Simulation summary

formula & system & method & remark & segregation energy from a substitutional site in bulk Cu (negative if bound) [eV] \\
\hline
sigma-5 (310)[001] symmetric tilt grain boundary in fcc Cu with Zn impurity & replacing the most tightly squeezed copper atom, one solute atom for every 0.81 nm² & DFT (r2SCAN) & this method missed its lab check & -0.08 \\